Simulation summary

The vacancy-lutetium pair (V_O–Lu_Hf) in baddeleyite-type HfO₂ (charge 0, spin 1/2, on the O site with 3 Hf at a mean 2.08 Å, about C1 symmetry, nucleus: Hf with 6 O at 2.03 to 2.22 Å, with the most spin) was studied in PBEsol on HSE06 geometries (remark: hardly checked against measurements for such a metal; the orbital term is left out, and may be large; the isotropic part lacks core polarization), where its isotropic hyperfine coupling constant of ¹⁷⁷Hf equals 175 MHz and its ¹⁷⁷Hf dipolar HFC A_dip (A∥ = A_iso + 2A_dip) equals 13.9 MHz. Ce-substituted Pca2₁ HfO₂, 12.5% of cation sites ((111) film, +2% biaxial strain, one Hf₂₈Ce₄O₆₄ SQS, lowest-barrier unconstrained switching path found, 32 f.u.) was studied in LDA (remark: not checked against measurements), where its ferroelectric switching barrier equals 30.9 meV per formula unit. Within HISS, an O vacancy near the interface of SiO₂ on the polar faces of GaN (1.1 Å into the amorphous SiO2 from interface 2, the N face, (000-1), of GaN against SiO2, total charge 0, reaction: Si-Si + HF → Si-F + H-Si) (remark: one path at one site in one model; not checked against measurements) is found to have a reaction energy, ΔE of 0.01 eV. A periodically ordered alloy containing 1 Sn_Ga per 8 Ga lattice sites in GaAs (F-43m) (charge-neutral Ga₇SnAs₈ cell with F-43m symmetry, under [111] uniaxial tensile stress, remaining stresses zero) was studied in r2SCAN, where its true tensile stress σ at ε = 1% equals 0.65 GPa, its true tensile stress σ at ε = 2.5% equals 1.99 GPa, its true tensile stress σ at ε = 5% equals 4.32 GPa, its true tensile stress σ at ε = 7.5% equals 6.59 GPa, its true tensile stress σ at ε = 10% equals 8.52 GPa and its true tensile stress σ at ε = 12.5% equals 9.96 GPa. The fluorine-antimony pair (Fᵢ–Sb_Si) in diamond cubic Si (Fd-3m) (spin magnetic moments of 0 and 1 μB in charge states +2 and +1, respectively) was studied in HISS (remark: one charge is never the lowest (negative U); the pair isn't bound at some charges; from an extrapolated curve; such values missed their lab check), where its E(q = +1, Req of q = +2) − E(q = +1, Req of q = +1) equals 0.11 eV and its electron–phonon coupling strength (Huang–Rhys factor) in charge state +1, from the geometry of charge state +2 equals 6.6. Magnesium-site zirconium in Mg₃CdTe₄ (P-43m) (alloy with ordered site occupancies) was studied in DD-RSH-CAM, where its highest stable charge state equals 2 e and its minimum stable charge state equals 0.00 e. Within r2SCAN, a Ga atom (bonded to 4 O; 3.61 Å from the defect) at interstitial H (charge +1; as a hydroxyl; nearest metals Ga at 2.5 Å, Zn at 2.6 Å, In at 3.0 Å, Zn at 3.0 Å and Zn at 3.1 Å) in non-crystalline In–Ga–Zn oxide with [In]:[Ga]:[Zn] = 1:3:6 (remark: such values missed their lab check; a learned potential made the glass) is found to have a ⁷¹Ga quadrupole coupling constant (C_Q) of 17.8 MHz and an asymmetry parameter η of the electric field gradient tensor of 0.70. Within ωB97M-V//ωB97X-D3(BJ), the exchange reaction BH₂Br(g) + SiH₄(g) → BH₃(g) + SiH₃Br(g) (remark: not checked against measurements) is found to have a reaction enthalpy ΔHr (298 K) of 4.4 kJ mol⁻¹, a ΔGr at 1 bar and 100 °C of 4.3 kJ mol⁻¹, a ΔGr at 1 bar and 200 °C of 4.2 kJ mol⁻¹, a ΔGr at 1 bar and 300 °C of 4.0 kJ mol⁻¹ and a ΔGr at 1 bar and 400 °C of 3.8 kJ mol⁻¹.